Task: estimate the BLYP result for Lu2CoGa8 (P4/mmm).
Answer: density of electronic states g(E) within roughly 0.4 eV on either side of the Fermi level 0.386 states/eV per atom

Task: estimate the DFT-LDA result for MoSi2C3 (P3m1).
Answer: density of electronic states g(E) within roughly 0.4 eV on either side of the Fermi level 0.269 states/eV per atom

Task: estimate the TPSS result for the O_N defect (next to 4 Ta and 2 W) in TaWN2 (Pmm2) (6.25% O).
Answer: density of electronic states g(E) within roughly 0.4 eV on either side of the Fermi level 0.389 states/eV per atom

Task: estimate the LAK result for the Ba_La defect in LaVGe3 (P63/mmc) (1 in 6).
Answer: density of electronic states g(E) within roughly 0.4 eV on either side of the Fermi level 0.412 states/eV per atom

Q: What does PW91 give for Ti3Ta3Ru4Cu2 (P-3m1)?
A: The density of electronic states g(E) within roughly 0.4 eV on either side of the Fermi level is 0.616 states/eV per atom.

Q: What does DFT (PBEsol) give for the Pd_Ir defect in TaIrCo2 (P4/mmm) (1 in 8)?
A: The density of electronic states g(E) within roughly 0.4 eV on either side of the Fermi level is 0.916 states/eV per atom.

Task: estimate the DFT (r2SCAN) result for orthorhombic PtSi (Pnma).
Answer: density of electronic states g(E) within roughly 0.4 eV on either side of the Fermi level 0.223 states/eV per atom

Task: estimate the DFT (r2SCAN) result for ZrMoS4 (P-6m2).
Answer: density of electronic states g(E) within roughly 0.4 eV on either side of the Fermi level 0.148 states/eV per atom

Q: What does DFT-LDA give for TiZrCN (P4mm)?
A: The density of electronic states g(E) within roughly 0.4 eV on either side of the Fermi level is 0.252 states/eV per atom.

Q: What does DFT (PBEsol) give for the Ag_Bi defect in CuAu-type LiBi (1 in 16)?
A: The density of electronic states g(E) within roughly 0.4 eV on either side of the Fermi level is 0.326 states/eV per atom.

Q: What does RPBE give for Ca6Cu3Al19Sn2 (P2) (far pair)?
A: The density of electronic states g(E) within roughly 0.4 eV on either side of the Fermi level is 0.284 states/eV per atom.

Task: estimate the DFT-LDA result for Ti2Sn3Se10 (C2/m).
Answer: density of electronic states g(E) within roughly 0.4 eV on either side of the Fermi level 0.327 states/eV per atom

Task: estimate the DFT (r2SCAN) result for the In_Mo defect (site 1 of 2) in δ-MoN (P63mc) (1 in 16).
Answer: density of electronic states g(E) within roughly 0.4 eV on either side of the Fermi level 0.383 states/eV per atom

Q: What does DFT (PBEsol) give for the N_i^{×} defect in hexagonal close-packed Al (36-atom cell)?
A: The density of electronic states g(E) within roughly 0.4 eV on either side of the Fermi level is 0.391 states/eV per atom.

Q: What does DFT (PBE) give for the Pt_Pd defect in ThCr2Si2-type LaPd2As2 (1 in 10)?
A: The density of electronic states g(E) within roughly 0.4 eV on either side of the Fermi level is 0.379 states/eV per atom.

Task: estimate the RPBE result for ordered Si0.5Sn0.5 (R-3m) (remark: doubtful).
Answer: density of electronic states g(E) within roughly 0.4 eV on either side of the Fermi level 0.221 states/eV per atom